Au3CdSn (P3m1); revPBE; volume: 22.7 Å³ per atom
trigonal Ga6As2PSb3 (P31m); r2SCAN; volume: 25.3 Å³ per atom
In6Al2P6SbAs (Cm); PBEsol; volume: 25.2 Å³ per atom
monoclinic ordered Sn0.125Ge0.25Si0.625 (Pm); MACE-MPA-0 (machine-learned potential); volume: 22.7 Å³ per atom